intermetallic MgHfPdIn (space group F-43m)
functional: DFT (PBEsol)
ħω_p (directional average): 4.947 eV
(ρλ)_avg over directions: 13.66 10⁻¹⁶ Ω m²
ν_H: 0.375

LaPt4Ag (space group F-43m)
functional: DFT (PBEsol)
ħω_p (directional average): 4.740 eV
(ρλ)_avg over directions: 10.62 10⁻¹⁶ Ω m²
ν_H: 0.323
polycrystalline longitudinal sound velocity: 4.206 km s⁻¹
S-wave velocity of the polycrystalline material: 2.153 km s⁻¹
θ_D^el: 273.5 K

L12 Au3Ni (space group Pm-3m)
functional: DFT (PBEsol)
ħω_p (directional average): 5.933 eV
(ρλ)_avg over directions: 9.251 10⁻¹⁶ Ω m²

Ni2Si (space group P4/nmm)
functional: DFT (PBEsol)
ħω_p (directional average): 3.243 eV
intraband plasma frequency ω_p (E ∥ ab): 3.364 eV
free-carrier plasma energy in the c direction: 2.986 eV
(ρλ)_avg over directions: 25.42 10⁻¹⁶ Ω m²
in-plane ρ_0 × λ (⊥ c): 22.95 10⁻¹⁶ Ω m²
c-axis resistivity–mean free path product: 32.38 10⁻¹⁶ Ω m²
lab value: Ni2Si (Pnma): plasma energy = 2.4 eV (optical)

intermetallic Mg4CuZn (space group I422)
functional: DFT (PBEsol)
ħω_p (directional average): 6.816 eV
intraband plasma frequency ω_p (E ∥ ab): 6.934 eV
free-carrier plasma energy in the c direction: 6.574 eV
(ρλ)_avg over directions: 11.04 10⁻¹⁶ Ω m²
in-plane ρ_0 × λ (⊥ c): 10.70 10⁻¹⁶ Ω m²
c-axis resistivity–mean free path product: 11.78 10⁻¹⁶ Ω m²

BaMg2Si2 (barium magnesium silicide) (space group I4/mmm)
functional: r2SCAN meta-GGA
remark: doubtful: two programs disagree under PBEsol
ħω_p (directional average): 1.950 eV
free-carrier plasma energy in the c direction: 1.644 eV
c-axis resistivity–mean free path product: 81.13 10⁻¹⁶ Ω m²

intermetallic SrAl5 (space group F-43m), in the SrMg5 lattice
functional: DFT (PBEsol)
ħω_p (directional average): 6.421 eV
(ρλ)_avg over directions: 9.476 10⁻¹⁶ Ω m²

intermetallic Rb2SrIn (space group P4/mmm)
functional: r2SCAN meta-GGA
ħω_p (directional average): 3.729 eV
intraband plasma frequency ω_p (E ∥ ab): 3.984 eV
free-carrier plasma energy in the c direction: 3.158 eV
(ρλ)_avg over directions: 18.78 10⁻¹⁶ Ω m²
in-plane ρ_0 × λ (⊥ c): 16.16 10⁻¹⁶ Ω m²
c-axis resistivity–mean free path product: 27.80 10⁻¹⁶ Ω m²

BaSr3Pd (space group Pm-3m)
functional: r2SCAN meta-GGA
ħω_p (directional average): 2.651 eV
(ρλ)_avg over directions: 28.42 10⁻¹⁶ Ω m²

intermetallic RbSrMg4 (space group F-43m), in the BaSrMg4 lattice
functional: DFT (PBEsol)
ħω_p (directional average): 3.868 eV
(ρλ)_avg over directions: 16.66 10⁻¹⁶ Ω m²

CaRh3GaGe (calcium rhodium gallium germanide) (space group P-6m2)
functional: r2SCAN meta-GGA
ħω_p (directional average): 5.634 eV
intraband plasma frequency ω_p (E ∥ ab): 3.051 eV
free-carrier plasma energy in the c direction: 8.753 eV
(ρλ)_avg over directions: 11.75 10⁻¹⁶ Ω m²
in-plane ρ_0 × λ (⊥ c): 30.56 10⁻¹⁶ Ω m²
c-axis resistivity–mean free path product: 5.266 10⁻¹⁶ Ω m²

InGa2Si (indium gallium silicide) (space group Pmmm), in the InGa2Al lattice
functional: DFT (PBEsol)
ħω_p (directional average): 9.498 eV
(ρλ)_avg over directions: 7.317 10⁻¹⁶ Ω m²

intermetallic Cu3Al (space group R-3m)
functional: r2SCAN meta-GGA
ħω_p (directional average): 7.045 eV
intraband plasma frequency ω_p (E ∥ ab): 6.775 eV
free-carrier plasma energy in the c direction: 7.556 eV
(ρλ)_avg over directions: 9.721 10⁻¹⁶ Ω m²
in-plane ρ_0 × λ (⊥ c): 9.852 10⁻¹⁶ Ω m²
c-axis resistivity–mean free path product: 9.469 10⁻¹⁶ Ω m²

Ga2NP (space group P3m1), (10-10) biaxial strain, ε = +2.4%
functional: DFT (PBEsol)
ħω_p (directional average): 1.987 eV
(ρλ)_avg over directions: 70.11 10⁻¹⁶ Ω m²
strain energy: 11.78 meV/atom
average in-plane stress (tensile positive): 4.984 GPa

Sr3AlO (strontium aluminum oxide) (space group Pm-3m)
functional: DFT (PBEsol)
ħω_p (directional average): 2.744 eV
(ρλ)_avg over directions: 21.28 10⁻¹⁶ Ω m²
ν_H: 0.306
polycrystalline longitudinal sound velocity: 4.244 km s⁻¹
S-wave velocity of the polycrystalline material: 2.244 km s⁻¹
θ_D^el: 250.0 K

intermetallic BaSn2 (space group Fd-3m)
functional: r2SCAN meta-GGA
ħω_p (directional average): 3.826 eV
(ρλ)_avg over directions: 27.99 10⁻¹⁶ Ω m²